Calculated properties

Crystal & Symmetry & System & Theory & Remark & Result \\
\hline
Si0.5Ge0.5(100)-(2×1), with one H on each dimer atom & - & etch step (*Ge)(*GeH)(*Si)SiH + H2O(g) → (*Ge)(*Si)SiH(OH) + *GeH2 (H2O breaking the Si-Ge dimer bond), at a site where one Si atom starts bonded to H at 1.49, Si at 2.36, Ge at 2.40, Ge at 2.45 Å, 1.22 nm² cell & r²SCAN+rVV10 & one random arrangement of the alloy & Si-O separation at the saddle point (bond formed in the reaction) 1.93 Å; Ge-H separation at the saddle point (bond formed in the reaction) 2.34 Å; O-H separation at the saddle point (bond broken in the reaction) 0.99 Å; Si-Ge separation at the saddle point (bond broken in the reaction) 3.05 Å; lower bound on ν‡, the imaginary frequency at the saddle point 193 1/cm \\
gas-phase reaction SiH3CH3 → SiHCH3 + H2 & - & - & transition-state theory on ωB97M(2)//PBE0-D3(BJ) with Lindemann falloff & the same calculation in ωB97M-V missed its lab check on main-group rates & log10 k (s⁻¹) at 300 °C in 100 Pa N2 -10.0 \\
NiAl & Pm-3m, #221 & suspended (111)-oriented film, 3.06 nm in thickness,, 37-atomic-layer slab, Al termination on both surfaces, 300 K, current ∥ [10-1] & r2SCAN & not checked against measurements & ballistic conductance per unit width 28.1 G₀/nm; ballistic conductance per unit cross-sectional area 0.712 ×10¹⁵ S/m²; ballistic conductance per unit area relative to bulk 0.692; conductivity normalised by its bulk value at the same constant τ 0.595 \\
V2GeC MAX phase & - & at the r2SCAN equilibrium geometry & LAK + Boltzmann transport with a constant mean free path & not checked against measurements & transverse orbital magnetoresistance ratio averaged over three axes for field times mean free path of 100 T nm 0.82 %; transverse orbital magnetoresistance ratio averaged over three axes for field times mean free path of 1000 T nm 35 %; longitudinal orbital magnetoresistance Δρ/ρ at Bℓ = 100 T nm, averaged over three axes 0.22 %; longitudinal orbital magnetoresistance Δρ/ρ at Bℓ = 1000 T nm, averaged over three axes 6.3 % \\
the gas-phase dissociative ionization e⁻ + ReCl4 → ReCl3 + Cl⁺ + 2 e⁻ & - & - & ωB97M-V//ωB97X-D3(BJ) & not checked against measurements & thermodynamic threshold (T = 0 K) 16.18 eV \\
elementary step SiH2CH2CHCH2* → CH2CHCH2* + SiH2* on NiSi(111) with mixed Ni/Si termination & - & - & harmonic transition-state theory on RPBE//rev-vdW-DF2 & - & log10(k_f/s⁻¹) at 200 °C 1.6; log10(k_f/s⁻¹) at 300 °C 3.5; log10(k_f/s⁻¹) at 400 °C 4.8; log10 of the backward rate constant in site⁻¹ s⁻¹ at 300 °C and unit coverages -1.0 \\
Al & Fm-3m, #225 & O_i–O_i defect pair, 108-atom host supercell & r2SCAN & not checked against measurements; only an order of magnitude, with no vibrational entropy & log10 of the equilibrium association constant K = [XY]/([X][Y]) in dilute solution at 100 °C (pair and free-solute concentrations per host atom) 4.8; log10 of the equilibrium association constant K = [XY]/([X][Y]) in dilute solution at 400 °C (pair and free-solute concentrations per host atom) 2.9 \\
H-Si(110) surface with each top Si atom singly terminated & - & etch step (*Si)SiF3 + HF(g) → *SiH + SiF4(g) (HF breaking the last Si-Si back bond; once the site has reacted with 2 HF), simulation box with 1.25 nm² in-plane area & r²SCAN+rVV10 & - & Si-F distance at the transition state (a bond that the reaction forms) 1.89 Å; Si-H distance at the transition state (a bond that the reaction forms) 1.93 Å; scissile F–H bond length in the transition structure 1.11 Å; TS bond distance of the Si–Si bond cleaved in the reaction 2.77 Å; ν_imag(TS) (lower bound) 798 1/cm \\
anatase TiO2 with 1 In for Ti and 1 Cl for O in 8 formula units & - & lowest arrangement found, stress-free, space group P1 & r²SCAN+rVV10 & not checked against measurements; functionals give different forms of the anatase cell & proportion of the valence band edge derived from oxygen states 0.75; proportion of the valence band edge derived from chlorine states 0.21; proportion of the conduction band edge derived from titanium states 0.96 \\
Cp adsorbed on Co/Si-terminated CoSi(100) & - & - & r²SCAN+rVV10//rev-vdW-DF2 & the same calculation in rev-vdW-DF2 missed its lab check; the slab's lower magnetic state isn't used & formation energy with CH4(g) and H2(g) as reference states 5.42 eV \\
Hf9Ni11 & I4/m, #87 & at the r2SCAN equilibrium geometry & r²SCAN + SOC + Boltzmann transport with a constant relaxation time & the same calculation in r2SCAN missed its lab check on Hall coefficients for a constant mean free path & weak-field ordinary Hall coefficient at 295 K with the magnetic field along the a axis 2.67 ×10⁻¹⁰ m³/C; ordinary Hall resistivity per unit field ρ_H/B at 295 K for weak B along c (negative for electron-like conduction) 8.55 ×10⁻¹⁰ m³/C; ordinary ⟨R_H⟩ (295 K, B → 0, orientation average) 4.63 ×10⁻¹⁰ m³/C \\
amorphous In-Ga-Zn oxide (In:Ga:Zn = 5:1:3) & - & Ga atom (with a share of the trapped electrons; neighbours O at 1.93, 1.95, 2.05 and 2.12 Å; nearest metal Zn at 2.66 Å; 1.61 Å from the defect) at an O vacancy (charge 0; the missing O was bonded to 1 Ga and 2 Zn; nearest metals Ga at 1.6 Å, Zn at 1.7 Å, Zn at 1.7 Å, Zn at 3.0 Å and Zn at 3.2 Å) & HSE06 on r²SCAN geometries & such values missed their lab check; a learned potential made the glass & ⁷¹Ga quadrupole coupling constant (C_Q) -13.3 MHz; quadrupolar asymmetry parameter η_Q 0.28 \\
SiO2 with an amorphous structure & - & reaction Si-O + NH3 → Si-NH2 + H-O of one molecule with one Si-O bond, attack at the Si of one SiO4 unit, 1.63 Å bond taken as typical, leaving O shared by 2 Si with a bridging angle of 125° & r²SCAN+rVV10 & this method missed its lab check on reaction energies; a learned potential made the glass; other bonds change too & net reaction energy E_rxn (reference: molecule in vacuum and empty glass matrix, negative values favorable) 0.90 eV \\
monoclinic ZrO2 & - & chlorine-for-oxygen substitution adjacent to a missing oxygen atom (Cl_O–v_O), q = -2, S = 1/2, 4-fold and 3-fold coordinated O sites with mean Zr–O distances of 2.21 and 2.09 Å, approximate C1 symmetry & DD-PBE0 on HSE06 geometries & - & integrated spin density summed over all Cl sites 0.01 electrons; integrated spin density summed over all O sites 0.26 electrons; integrated spin density summed over all Zr sites 0.73 electrons \\
sinoite (Si2N2O) & - & missing oxygen atom (v_O), charge +1, spin 1/2, about Cs symmetry, nucleus: Si with 1 O at 1.62 Å and 3 N at 1.71 to 1.75 Å, 3.0 Å from the atom with the most spin, mean of 2 alike & DD-PBE0 on HSE06 geometries & this charge is never the stable one; the isotropic part lacks core polarization & ²⁹Si isotropic hyperfine coupling constant -7.84 MHz; ²⁹Si anisotropic HFCC A_aniso (A∥ = A_iso + 2A_aniso) -0.93 MHz \\
α-Si3N4 & - & cerium-for-silicon substitution (Ce_Si), Wyckoff position 6c, coordinated by 4 N at an average distance of 1.74 Å & r²SCAN with HSE06 band edges & less sure for a partly filled d or f shell; the host's gap may be too narrow; not checked against measurements & (0/+) thermodynamic transition level above the valence band edge 0.52 eV; (0/+) thermodynamic transition level below the conduction band edge 5.61 eV; (-/0) thermodynamic transition level above the valence band edge 3.05 eV; (-/0) thermodynamic transition level below the conduction band edge 3.08 eV; (2-/-) thermodynamic transition level above the valence band edge 5.41 eV; (2-/-) thermodynamic transition level below the conduction band edge 0.72 eV \\
layered hexagonal (held flat) GaN with Zn on 8.33% of the cation sites and Nb on 4.17% of the cation sites & - & stress-free, one quasi-random Ga42Zn4Nb2N48 cell & r²SCAN+rVV10 & the same calculation in HSE06 missed its lab check & calculated electronic band gap (counting any defect levels) 1.8 eV \\
Cs5Cd2Tl11 & Amm2, #38 & r2SCAN cell and atomic positions, with b > c > a & LAK + Boltzmann transport with a constant relaxation time & the same calculation in r2SCAN missed its lab check on Hall coefficients for a constant mean free path; so anisotropic that a polycrystal's value can lie far from the mean & weak-field ordinary Hall coefficient at 295 K with the magnetic field along the a axis 54.3 ×10⁻¹⁰ m³/C; 295 K ordinary Hall coeff. (low field, B along b, − for electrons, + for holes) 24.3 ×10⁻¹⁰ m³/C; ordinary Hall resistivity per unit field ρ_H/B at 295 K for weak B along c (negative for electron-like conduction) 19.8 ×10⁻¹⁰ m³/C; ordinary ⟨R_H⟩ (295 K, B → 0, orientation average) 32.8 ×10⁻¹⁰ m³/C \\
substitutional nitrogen impurity (N_O) in amorphous In-Ga-Zn-O of composition In:Ga:Zn = 2:1:1 & - & site bonds in the undoped host: Ga–O 1.79 Å, Zn–O 1.93 Å, In–O 2.08 Å, E_F = E_VBM + E_g, atomic references ½N2 and ½O2 & r2SCAN & a learned potential made the glass; not checked against measurements, and a related check on crystals missed; one site in one model & defect formation energy, q = +1 5.09 eV; defect formation energy, q = -1 4.77 eV \\
combined attack of HF and H3O⁺ on a Si(OSiH3)F2-OSiH3 cluster representing SiO2 with Si–O bond rupture in aqueous medium & - & 3 additional explicit water molecules, 1 M preassociated etchant, associative pathway & LC-ωPBE-D3(BJ)/SMD//B3LYP-D4 & this method missed its lab check & ΔG of the product complex vs. separated reactants (25 °C) 40.2 kJ/mol \\
sublimation 1/2 Al2(OtBu)6(s) → AlC12H27O3(g) & - & molecular crystal, space group P-1, 1 formula unit per primitive cell, hypothetical packing copied from the In analogue, an ordered model of a disordered crystal & r²SCAN+rVV10//rev-vdW-DF2 & the same calculation in rev-vdW-DF2 missed its lab check on differences between like compounds & ΔE_sub (static, no vibrations) 218.1 kJ/mol; enthalpy of sublimation at 298 K 213.8 kJ/mol \\
InAs:Mg (F-43m, N_Mg = 5.6×10²⁰ cm⁻³, 3.12% of In sites) & - & neutral dopants in a periodic supercell, lattice constants fixed at the undoped r2SCAN+rVV10 values, without SOC & HSE06 on r²SCAN geometries & not checked against measurements & ε_v − ε_F for the undoped host with a jellium background at matched hole concentration 0.193 eV \\
clean In2O3(111) surface of the bixbyite phase & - & reaction In(CF3COO)* + CF3COOH(g) → In(CF3COO)2* + H* (on O) at a top In atom (originally bonded to 5 O), periodic surface cell, 1.78 nm² in area & rev-vdW-DF2//r²SCAN+rVV10 & not checked against measurements; a state may be metastable & ΔE_uptake of the ligand -0.88 eV \\
Rh_3 on Mo(110)-(2×1)-O (0.5 ML, threefold hollow sites) & - & lowest energy found, reactions with the surface allowed & PBEsol & the same calculation in r2SCAN+rVV10 missed its lab check; it reacts with the surface, and a lower structure may well be missing & energy gain per atom on clustering of isolated adatoms (positive if clustering is favorable) 0.65 eV; E_form per atom (vs. bulk metal) 0.42 eV; average binding energy per atom of the supported cluster, free-atom reference (positive = bound) 6.26 eV \\